indium-doped wurtzite AlN (33.3% of cation sites), ε = -2% (biaxial), (0001) film, Al32In16N48 SQS supercell, collective wurtzite-to-wurtzite inversion via the layered-hexagonal geometry by HSE06 on r2SCAN+rVV10 geometries → calculated bandgap (at the transition state) 2.85 eV
Sn-doped BaTiO3 perovskite (2 Sn replacing Ti per 8 f.u.), one SQS supercell relaxed to zero stress, Cm symmetry by HSE06 on r2SCAN+rVV10 geometries (remark: not checked against measurements) → calculated bandgap 4.09 eV
Pca2_1 ZrO2:(La,Ce) with 6.25% La and 3.12% Ce on the cation sublattice and 1.56% charge-compensating V_O on the O sublattice, zero external stress, single Zr29La2CeO63 SQS cell, concerted ferroelectric switching by O migration across the cation layers via Pbcm by HSE06 on r2SCAN+rVV10 geometries → calculated bandgap (at the transition state) 3.71 eV
wurtzite CdS, 180° domain wall, (21-30) wall plane, array of kinks spaced 2.5 cells apart on an IDB*, wall moves as the kinks move, +3% equibiaxial strain in the (0001) plane by HSE06 on r2SCAN+rVV10 geometries (remark: not checked against measurements; small changes of the gap are unreliable) → calculated bandgap (of a single domain, on the supercell's k-mesh) 2.05 eV, calculated bandgap (with the walls, on the supercell's k-mesh) 2.05 eV, valence band edge relative to the single-domain value 0.02 eV, conduction-band edge shift relative to a single domain 0.01 eV
wurtzite GaN, 180° domain wall, (31-40) wall plane, array of kinks spaced 3.5 cells apart on an IDB*, wall moves as the kinks move, +2% equibiaxial strain in the (0001) plane by HSE06 on r2SCAN+rVV10 geometries (remark: not checked against measurements; small changes of the gap are unreliable) → calculated bandgap (of a single domain, on the supercell's k-mesh) 2.95 eV, calculated bandgap (with the walls, on the supercell's k-mesh) 2.92 eV, valence band edge relative to the single-domain value 0.04 eV, conduction-band edge shift relative to a single domain 0.02 eV
Pca2_1 ZrO2:(Gd,Si) with 6.25% Gd and 3.12% Si on the cation sublattice and 1.56% charge-compensating V_O on the O sublattice, zero external stress, random alloy modelled by one Zr29Gd2SiO63 SQS by DFT (r2SCAN) (remark: not checked against measurements; 4f levels left out) → calculated bandgap (counting any defect levels) 4.14 eV
wurtzite ZnO doped with Mg (25% of all cation sites), with the dopants restricted to alternating c-planes, fully relaxed Zn36Mg12O48 supercell by HSE06 on r2SCAN+rVV10 geometries (remark: this method missed its lab check) → calculated bandgap (counting any defect levels) 3.08 eV
Ca-doped BaTiO3 perovskite (4 Ca replacing Ba per 8 f.u.), one quasi-random cell, stress-free, space group Pmm2 by DD-PBE0 on r2SCAN+rVV10 geometries (remark: not checked against measurements) → calculated bandgap 3.55 eV
polar Pca2₁ phase of Hf0.5Zr0.5O2 with 6.25 cat.% La and compensating vacancies on 1.56% of O sites, biaxially strained (+1%) (001) film, single Hf15Zr15La2O63 SQS, coherent polarization reversal through the tetragonal structure by HSE06 on r2SCAN+rVV10 geometries (remark: the tetragonal structure is no minimum here, so the path may pass by others) → calculated bandgap (at the transition state) 5.01 eV
Ba-doped SrHfO3 perovskite (4 Ba replacing Sr per 8 f.u.), one quasi-random cell, stress-free, space group Pmm2 by HSE06 on r2SCAN+rVV10 geometries (remark: not checked against measurements) → calculated bandgap 5.46 eV
titanium-doped Hf0.5Zr0.5O2 in the polar Pca2_1 phase, Ti on 6.25% of cation sites, (001) film biaxially strained by +1%, one Hf15Zr15Ti2O64 SQS, P reversal in 32 f.u., lowest path found, path unconstrained by HSE06 on r2SCAN+rVV10 geometries → calculated bandgap (at the transition state) 4.71 eV
anatase TiO2 with 1 Ca for Ti and 2 F for O in 16 formula units, lowest arrangement found, stress-free, space group P-4m2 by HSE06 on r2SCAN+rVV10 geometries (remark: not checked against measurements) → calculated bandgap 3.74 eV
wurtzite AlN with Er on 16.7% of the cation sites, stress-free, one quasi-random Al40Er8N48 cell, uniform polarization reversal through the layered hexagonal structure by HSE06 on r2SCAN+rVV10 geometries (remark: 4f levels left out) → calculated bandgap (at the transition state) 3.34 eV
aluminum- and fluorine-doped tetragonal HfO2 (space group P42/nmc) with Al on 12.5% of the cation sites and F on 6.25% of the anion sites, zero external stress, random alloy modelled by one Hf28Al4O60F4 SQS by HSE06 on r2SCAN+rVV10 geometries (remark: not checked against measurements; the tetragonal cell is distorted, and is tetragonal only on average) → calculated bandgap (counting any defect levels) 6.10 eV
wurtzite Al0.75Sc0.25N with Zn on 18.8% of the cation sites and compensating vacancies on 6.25% of the N sites, zero external stress, random alloy modelled by one Al27Sc12Zn9N45 SQS by hybrid DFT (HSE06) (remark: this method missed its lab check) → calculated bandgap (counting any defect levels) 2.35 eV
wurtzite AlN with Gd on 8.33% of the cation sites, (0001) film at 0% biaxial strain, one quasi-random Al44Gd4N48 cell by DFT (PBEsol) (remark: the same calculation in HSE06 missed its lab check; 4f levels left out) → calculated bandgap (counting any defect levels) 3.39 eV
AlN with 25% cation-site Sc doping in the layered-hexagonal (h-BN-type) phase, layers held planar, wz (0001) in-plane lattice, ε∥ = +1%, 1 SQS, Al36Sc12N48 by HSE06 on r2SCAN+rVV10 geometries (remark: this method missed its lab check) → calculated bandgap (counting any defect levels) 2.82 eV
Ca/Ta co-substituted Pca2₁ ZrO2 (Ca on 3.12% of cation sites, Ta on 6.25% of cation sites), stress-free, single Zr29Ta2CaO64 special quasirandom structure, collective polarization reversal through the nonpolar tetragonal intermediate by HSE06 on r2SCAN+rVV10 geometries → calculated bandgap (at the transition state) 5.46 eV
polar Pca2₁ phase of Hf0.5Zr0.5O2 with 6.25 cat.% Y and compensating vacancies on 1.56% of O sites, (111) layer biaxially strained by -3%, one Hf15Zr15Y2O63 quasirandom cell, no configurational averaging by HSE06 on r2SCAN+rVV10 geometries (remark: not checked against measurements) → calculated bandgap (counting any defect levels) 4.87 eV
α-PbO2-structured TiO2 with 1 Ba replacing Ti and 1 vacant O site for every 8 formula units, lowest in energy of the arrangements tried, cell shape and volume relaxed, space group P1 by HSE06 on r2SCAN+rVV10 geometries (remark: not checked against measurements; the α-PbO2-type cell is probably only metastable; the α-PbO2-type cell is partly reconstructed; the α-PbO2-type cell's phonons weren't tested) → calculated bandgap 4.24 eV
t-phase HfO2 (P42/nmc) with 6.25% Ca (cation-site basis) and 3.12% compensating O vacancies (O-site basis), polar-phase (001) in-plane lattice, ε∥ = 0%, this phase in its lowest-energy epitaxial orientation, single quasirandom Hf30Ca2O62 supercell by HSE06 on r2SCAN+rVV10 geometries (remark: not checked against measurements; the tetragonal cell is distorted, and is tetragonal only on average) → calculated bandgap (counting any defect levels) 5.79 eV
a bilayer of WSSe (Se-W-S from the bottom) on MoSe2 in AbA BaB stacking, sites lettered from the bottom, anions in capitals, strained to a common lattice by HSE06 on r2SCAN+rVV10 geometries (remark: not checked against measurements) → calculated bandgap 1.69 eV
tetragonal (P42/nmc) ZrO2, clamped to the polar phase's (111) plane at -1% biaxial strain, in its own lowest orientation by DFT (PBEsol) (remark: not checked against measurements) → calculated bandgap 4.01 eV
Er-doped zinc-blende GaN (33.3% of cations replaced), zero external stress, random alloy modelled by one Ga32Er16N48 SQS by DFT (LDA) (remark: the same calculation in HSE06 missed its lab check; 4f levels left out) → calculated bandgap (counting any defect levels) 1.96 eV